Compound; Case; Functional; Remark; Principal ⁷⁵As hyperfine value (smallest in size) [MHz]; Principal ⁷⁵As hyperfine value (middle in size) [MHz]; Principal ⁷⁵As hyperfine value (largest in size) [MHz]
GaAs; defect pair of an O atom occupying an As lattice site and a B atom occupying a Ga lattice site, charge 0, spin 1/2, about C3v symmetry, nucleus: As with 4 Ga at 2.45 to 2.46 Å, 5.85 Å from the atom with the most spin, mean of 3 alike; HSE06 hybrid DFT; "this charge is never the stable one; the isotropic part lacks core polarization; in a test radical the isotropic part was over 25% off the all-electron value"; 64.3; 65.5; 84.7